Calculated properties

Q: What does RS-DDH give for Cd substituting for Ga (site 2 of 2) in Ga3BP4 in P-4m2 (1 in 12) (remark: doubtful)?
A: The total magnetic moment per cell is 0.500 μ_B and the largest atomic spin magnetic moment is 0.052 μ_B.

Task: estimate the EV93 result for DyLiSe₂(11-20) surface in R-3m, No. 166 (4.0 Å film).
Answer: net magnetization 1.25 μ_B/atom

Q: What does SevenNet-l3i5 (machine-learned potential) give for CrTi₂Hf₂N₄ in Cm, No. 8?
A: The S-wave velocity of the polycrystalline material is 3.301 km s⁻¹ and the elastic Debye temperature θ_D is 487.4 K.

Q: What does HSE03 give for InPd₂Th₂(100) surface in P4/mbm, No. 127 (11.7 Å film)?
A: The density of states within about 0.2 eV of the Fermi energy is 0.740 states/eV per atom.

Q: What does HSE06 give for a (110) film of Mg3Ir2Ag (about 11 Å thick (on the ordered crystal's own axes), with Au for the outermost Ag)?
A: The density of states within about 0.2 eV of the Fermi energy is 0.253 states/eV per atom.

Task: estimate the r2SCAN result for tellurium on the chlorine site (6-fold site) in InCs₂Cl₅ in P4/mmm, No. 123 (1 in 20).
Answer: total magnetic moment per cell 1 μ_B and largest atomic spin magnetic moment 0.553 μ_B

Q: What does r2SCAN give for CrZr₃Hf₂N₆ in P-3m1, No. 164?
A: The density of states within about 0.4 eV of the Fermi energy is 0.279 states/eV per atom, the DOS spin polarization near E_F is -15.06 % and the largest atomic spin magnetic moment is 2.177 μ_B.

Q: What does r2SCAN give for Bi₃SbO₂S₄ in Cm, No. 8?
A: The electron effective mass m* is 0.42 m0.

Task: estimate the HSE06 result for neutral copper on the germanium site (site 1 of 2) in CuBa₂Ge₃ in Fmmm, No. 69 (24-atom cell, from the pure elements) (remark: doubtful: it includes the strain energy of another functional's geometry).
Answer: formation energy 1.65 eV

Task: estimate the HSE06 result for tantalum on the hafnium site (6-fold site) in RhHf₂ in Fd-3m, No. 227 (1 in 16).
Answer: density of states within about 0.4 eV of the Fermi energy 0.635 states/eV per atom

Q: What does HSE06 give for Nb4NiAs in P4/mcc?
A: The calculated band gap E_g is 0.00 eV.

Task: estimate the HSE06+D3(BJ) result for ordered Rb₀.₅K₀.₅Br₀.₅I₀.₅(110) surface in P4/mmm, No. 123 (13.8 Å film).
Answer: ionization energy 6.52 eV